Within PBE+D3(BJ), PdTa2S3Se3 (space group Cm) is found to have a formation energy of -0.81 eV/atom.

Within DFT-LDA, MgCdZn2Se2S2 (space group Cm) is found to have a formation energy of -0.86 eV/atom.

K4Sb2O5 (space group Amm2) was studied in SCAN (remark: doubtful: it includes the strain energy of another functional's geometry), where its formation energy equals -1.59 eV/atom.

Within GGA-PBEsol, Au2O3 (space group Fdd2) (remark: doubtful) is found to have a formation energy of -0.01 eV/atom. As measured, it has a formation enthalpy of -3 kcal/mol.

Within MACE-MPA-0 (machine-learned potential), monoclinic K6Cl5Br (space group P2/m) is found to have a formation energy of -2.03 eV/atom.

cubic Sn3In (space group Fm-3m) was studied in r2SCAN meta-GGA (remark: doubtful: the k-mesh, or the interpolation on it, may be too coarse), where its formation energy equals 0.20 eV/atom.

Within GGA-PBEsol, cubic LiPd2Mn (space group Fm-3m) is found to have a formation energy of -0.28 eV/atom.

Within rev-vdW-DF2, NbWMoS6 (space group Cm) (remark: doubtful: it includes the strain energy of another functional's geometry) is found to have a formation energy of -1.05 eV/atom.

Within GGA-PBEsol, PbZnO2 (space group P3121) is found to have a formation energy of -1.23 eV/atom.

Al2PAs (space group R3m) was studied in LAK (remark: doubtful: it includes the strain energy of another functional's geometry), where its formation energy equals -0.66 eV/atom.

Within GGA-PBE, orthorhombic NiPtCo (space group Imm2) (remark: doubtful: it includes the strain energy of another functional's geometry) is found to have a formation energy of -0.06 eV/atom.

Ti2Cr6CN3 (space group C2) was studied in SCAN (remark: doubtful: it includes the strain energy of another functional's geometry), where its formation energy equals -0.47 eV/atom.